crystal & case & functional & remark & H(298 K) − ΣH(free reactants, 298 K) [kJ mol⁻¹] \\
\hline
reactant complex of the gas-phase protolysis Pt(acac)2 + N2H4 → Pt(NH2NH)(acac) + Hacac & singlet; Hacac: acetylacetone (enol), acac: acetylacetonate & r2SCAN-D4//ωB97X-D3(BJ) & not checked against measurements & -26.6 \\
product complex of the gas-phase protolysis Ru(EtCp)(dmpd) + HCl → Ru(EtCp)Cl + Hdmpd & singlet; Hdmpd: 2,4-dimethyl-1,3-pentadiene, dmpd: 2,4-dimethylpentadienyl & PW6B95-D3(BJ)//ωB97X-D3(BJ) & not checked against measurements & -62.9 \\